Simulation summary

With HSE06, we obtain for Fe_Ni in BNbNi (space group #189) (1 out of 9) an average DOS within approximately ±0.4 eV of the Fermi level of 0.298 states/eV per atom, a spin polarisation in the vicinity of the Fermi level of -2.17 %, a total spin moment per cell of 2.026 μB and a highest spin moment of any atom of 2.494 μB.